Computed values

formula; symmetry; case; method; density of states N(E) averaged over approximately E_F ± 0.4 eV [states/eV per atom]
tetragonal LuN; I4/mmm; substitutional Hf on the Lu site (HfLu), biaxial ε_∥ = -0.8% on (001), 12.5% Hf; DFT-PBEsol; 0.090